First-principles data

According to transition-state theory on ωB97M-V//r2SCAN+rVV10, the reaction AlHMe2 → AlC2H6* + H* (AlHMe2 = hydridodimethylaluminium) on amorphous SiO2 surface with an OH density of 4.1 nm⁻² (supercell area 1.45 nm², p_gas = 10 Pa) (remark: r2SCAN+rVV10 missed its lab check on sticking probabilities; one patch of a glass that a learned potential made; the slab has a lower form; with estimated vibrations) has a log10 of the rate constant of the reaction from the adsorbed state in s⁻¹ (250 °C) of 2.4.

According to transition-state theory on optB88-vdW//r2SCAN+rVV10, the reaction Hf(NMe2)4 → Hf(NMe2)3* + NMe2* (Hf(NMe2)4 = tetrakis(dimethylamido)hafnium) at a full inhibitor layer of p-toluidine (bound by toluidine → C7H8N* + ½ H2; 1.9 per nm²) on bare Ru(0001) (1.57 nm² cell, gas at 10 Pa) (remark: not checked against measurements; from a constrained structure, not a true saddle; the inhibitors move aside, over an unknown barrier; with estimated vibrations) has a log10 of the rate constant of the reaction from the adsorbed state in s⁻¹ (250 °C) of -5.6.

At the transition-state theory on optB88-vdW//r2SCAN+rVV10 level, the reaction Mo(cht)(CO)2* + H2 → MoH(CO)2(cht·H)* on amorphous HfO2 (6.7 OH·nm⁻²) following chemisorption of Mo(cht)(CO)3 as Mo(cht)(CO)2* + CO (supercell area 1.19 nm², p_gas = 10 Pa) (remark: not checked against measurements; a barrierless path may exist; a lower path may exist; one patch of a glass that a learned potential made; the precursor's own reaction is doubtful; the reference surface relaxed to a lower form; the saddle may be that of another motion; the surface rearranged as it relaxed) shows a log10 of the rate constant of the reaction from the adsorbed state in s⁻¹ (250 °C) of -2.3.

According to transition-state theory on rev-vdW-DF2//r2SCAN+rVV10, the reaction Hf(NMe2)4 → Hf(NMe2)3* + NMe2* (Hf(NMe2)4 = tetrakis(dimethylamido)hafnium) at a full inhibitor layer of CF3C2H4SH (bound by CF3C2H4SH → C3H4SF3* + ½ H2; 6.1 per nm²), less one molecule per cell, on clean W(110) surface (supercell area 1.48 nm², p_gas = 10 Pa) (remark: not checked against measurements; a surface atom is drawn up, over an unknown barrier; from a constrained structure, not a true saddle; the reference layer relaxed to a lower form; with estimated vibrations) has a log10 of the rate constant of the reaction from the adsorbed state in s⁻¹ (250 °C) of -42.6.

At the transition-state theory on optB88-vdW//r2SCAN+rVV10 level, the reaction HfCl4 → HfCl3* + Cl* at a full inhibitor layer of (dimethylamino)trimethylsilane (bound by SiMe3(NMe2) → SiC5H14N* + ½ H2; 1.9 per nm²) on clean Cu(110) surface (supercell area 1.08 nm², p_gas = 10 Pa) (remark: not checked against measurements; from a constrained structure, not a true saddle; the inhibitors move aside, over an unknown barrier; with estimated vibrations) shows a log10 of the rate constant of the reaction from the adsorbed state in s⁻¹ (250 °C) of 7.6.

According to transition-state theory on optB88-vdW//r2SCAN+rVV10, the reaction Mo(CO)6 → Mo(CO)5* + CO* at a full inhibitor layer of benzenethiol (bound by PhSH → C6H5S* + ½ H2; 2.8 per nm²) on clean TiN (100) facet (supercell area 1.78 nm², p_gas = 10 Pa) (remark: not checked against measurements; from a constrained structure, not a true saddle; its electronic state is in doubt; the inhibitors move aside, over an unknown barrier; with estimated vibrations) has a log10 of the rate constant of the reaction from the adsorbed state in s⁻¹ (250 °C) of -2.1.

At the transition-state theory on rev-vdW-DF2//r2SCAN+rVV10 level, the reaction O-H* + HfCl4 → O-HfCl3* + HCl at a full inhibitor layer of butylphosphonic acid (bound by BuPO3H2 + OH* → PC4H10O3* + H2O; 5.4 per nm²), less one molecule per cell, on amorphous Al2O3 surface with an OH density of 7.2 nm⁻² (supercell area 1.11 nm², p_gas = 10 Pa) (remark: not checked against measurements; from a constrained structure, not a true saddle; one patch of a glass that a learned potential made; the products lie above the transition state; the reference layer relaxed to a lower form; the slab has a lower form; the top may be a constrained point on the way into the layer; with estimated vibrations) shows a log10 of the rate constant of the reaction from the adsorbed state in s⁻¹ (250 °C) of 5.3.